First-principles data

a single Ni adatom on bare TiN(111), ending in Ti was studied in transition-state theory on r2SCAN+rVV10 with rev-vdW-DF2's prefactor (remark: this method missed its lab check on barriers; the program warned about an electronic state; the slab's magnetism may be an artefact; only a scale, as the barrier is under 3 kT), where its rate per path of hopping in the easiest direction (400 °C) equals 1.9e+11 s⁻¹. Within transition-state theory on RPBE with r2SCAN+rVV10's prefactor, an isolated Mo adatom on Mo(110) with in-surface Ru at a concentration of 1/4 ML (remark: not checked against measurements; the added element's arrangement is assumed) is found to have a rate per path of hopping in the easiest direction (25 °C) of 0.016 s⁻¹, a rate per path of hopping in the easiest direction (100 °C) of 11 s⁻¹, a rate per path of hopping in the easiest direction (250 °C) of 20000 s⁻¹ and a rate per path of hopping in the easiest direction (400 °C) of 1.3e+06 s⁻¹. Cu adatom on Co(2 ML)/Cu(100), pseudomorphic was studied in transition-state theory on r2SCAN+rVV10 with PBEsol's prefactor (remark: not checked against measurements; the added element's arrangement is assumed), where its rate per path of hopping in the easiest direction (25 °C) equals 6400 s⁻¹, its rate per path of hopping in the easiest direction (100 °C) equals 350000 s⁻¹, its rate per path of hopping in the easiest direction (250 °C) equals 3.5e+07 s⁻¹ and its rate per path of hopping in the easiest direction (400 °C) equals 4.4e+08 s⁻¹. Within transition-state theory on RPBE with PBEsol's prefactor, a single Ru adatom on Ru(0001) with Ge in a quarter of its top layer (remark: not checked against measurements; the added element's arrangement is assumed) is found to have a rate per path of hopping in the easiest direction (25 °C) of 13000 s⁻¹, a rate per path of hopping in the easiest direction (100 °C) of 650000 s⁻¹, a rate per path of hopping in the easiest direction (250 °C) of 5.8e+07 s⁻¹ and a rate per path of hopping in the easiest direction (400 °C) of 7e+08 s⁻¹. Within transition-state theory on r2SCAN+rVV10, an isolated Cu adatom on Ta(110) whose top layer contains Si at a fraction of 1/4 (remark: not checked against measurements; the added element's arrangement is assumed) is found to have a rate per path of hopping in the easiest direction (25 °C) of 7.9 s⁻¹, a rate per path of hopping in the easiest direction (100 °C) of 1800 s⁻¹, a rate per path of hopping in the easiest direction (250 °C) of 860000 s⁻¹ and a rate per path of hopping in the easiest direction (400 °C) of 2.6e+07 s⁻¹. an isolated Rh adatom on 1 ML pseudomorphic Cu/Rh(111) was studied in transition-state theory on r2SCAN+rVV10 with PBEsol's prefactor (remark: not checked against measurements; the slab's magnetism may be an artefact; the added element's arrangement is assumed; only a scale, as the barrier is under 3 kT), where its rate per path of hopping in the easiest direction (25 °C) equals 2.5e+11 s⁻¹, its rate per path of hopping in the easiest direction (100 °C) equals 4.2e+11 s⁻¹, its rate per path of hopping in the easiest direction (250 °C) equals 7.4e+11 s⁻¹ and its rate per path of hopping in the easiest direction (400 °C) equals 1e+12 s⁻¹. a rhenium adatom on tungsten (211) was studied in transition-state theory on RPBE with PBEsol's prefactor (remark: the same calculation in r2SCAN+rVV10 missed its lab check on barriers), where its rate per path of hopping in the easiest direction (25 °C) equals 0.0026 s⁻¹, its rate per path of hopping in the easiest direction (100 °C) equals 2.6 s⁻¹, its rate per path of hopping in the easiest direction (250 °C) equals 6700 s⁻¹ and its rate per path of hopping in the easiest direction (400 °C) equals 520000 s⁻¹. Within transition-state theory on r2SCAN+rVV10 with RPBE's prefactor, a single Co adatom on Co(10-10) (remark: this method missed its lab check on barriers; only a scale, as the barrier is under 3 kT) is found to have a rate per path of hopping in the easiest direction (25 °C) of 1.3e+12 s⁻¹, a rate per path of hopping in the easiest direction (100 °C) of 1.6e+12 s⁻¹, a rate per path of hopping in the easiest direction (250 °C) of 2.2e+12 s⁻¹ and a rate per path of hopping in the easiest direction (400 °C) of 2.5e+12 s⁻¹. Within transition-state theory on RPBE with r2SCAN+rVV10's prefactor, a chlorine adatom on iridium (111) (remark: the same calculation in r2SCAN+rVV10 missed its lab check on barriers; only a scale, as the barrier is under 3 kT) is found to have a rate per path of hopping in the easiest direction (250 °C) of 2.3e+11 s⁻¹ and a rate per path of hopping in the easiest direction (400 °C) of 4.3e+11 s⁻¹. Within transition-state theory on r2SCAN+rVV10 with PBEsol's prefactor, a single Ir atom adsorbed on Ti(0001) at a biaxial strain of −1.5% (remark: not checked against measurements) is found to have a rate per path of hopping in the easiest direction (25 °C) of 2.8e+07 s⁻¹, a rate per path of hopping in the easiest direction (100 °C) of 2.7e+08 s⁻¹, a rate per path of hopping in the easiest direction (250 °C) of 3.5e+09 s⁻¹ and a rate per path of hopping in the easiest direction (400 °C) of 1.5e+10 s⁻¹.